Computed values

r2SCAN+U gives triclinic FeLi4O12Te2W (#1) a m*_h (13° off [1−10]) of 2.6 m_e, a m*_h (15° off [110]) of 9.6 m_e and a valence-band hole effective mass at an angle of 9° to the reciprocal axis c* of 31 m_e.
r2SCAN+rVV10 predicts that monoclinic Cl4F2Rb2Te (#12) has a b-axis hole effective mass of 0.82 m_e and a m*_h (27° off [10−1]) of 36 m_e.
r2SCAN predicts that YO (Pmmn) has a hole effective mass along c of 0.68 m_e, a m_h* (∥ a) of 5.1 m_e and a b-axis hole effective mass of 11 m_e.
r2SCAN+U predicts that Sr4FeMoO8 (C2/m) has a b-axis hole effective mass of 4.2 m_e, a m_h* along [10−1] of 6.0 m_e and a m_h* along [101] of 41 m_e.